First-principles data

| crystal | symmetry | method | total DOS at the Fermi energy calculated with SOC [per eV per atom] |
|---|---|---|---|
| AuRuBaP | P4/nmm, #129 | DFT-r2SCAN | 0.36 |
| PtPd2Rh2Fe4 | C2/m, #12 | DFT-r2SCAN | 0.59 |